r²SCAN on HSE06 geometries run on monoclinic HfO2 (P21/c), Si on Hf's site, charge -1, spin 1/2, about C1 symmetry, nucleus: O with 3 Hf at 2.05 to 2.15 Å, 2.74 Å from the atom with the most spin (remark: in a test radical the isotropic part was over 25% off the all-electron value) finished: ¹⁷O isotropic hyperfine coupling constant = -32.2 MHz, ¹⁷O dipolar hyperfine coupling T (A∥ = a_iso + 2T) = -2.95 MHz
DD-PBE0 on HSE06 geometries run on quartz (silica) (P3221), nitrogen atom occupying an oxygen lattice site next to a nitrogen atom occupying an oxygen lattice site, charge +1, spin 1/2, about C1 symmetry, nucleus: O with 2 Si at 1.59 to 1.63 Å, 2.74 Å from the atom with the most spin finished: ¹⁷O isotropic hyperfine coupling constant = -5.40 MHz, ¹⁷O dipolar hyperfine coupling T (A∥ = a_iso + 2T) = -1.91 MHz, ¹⁷O quadrupole coupling constant = -5.50 MHz, Voronoi spin population of the atom = 0.009 electrons
PBEsol on HSE06 geometries run on θ-aluminum oxide (C2/m), aluminum–oxygen divacancy, charge -2, spin 1/2, on the Al site with 4 O at a mean 1.77 Å and the O site with 3 Al at a mean 1.83 Å, about Cs symmetry, nucleus: O with 4 Al at 1.80 to 2.06 Å, 1.93 Å from the atom with the most spin, mean of 2 alike finished: ¹⁷O isotropic hyperfine coupling constant = -37.7 MHz, ¹⁷O dipolar hyperfine coupling T (A∥ = a_iso + 2T) = -3.96 MHz, ¹⁷O quadrupole coupling constant = -0.82 MHz, Voronoi spin population of the atom = 0.042 electrons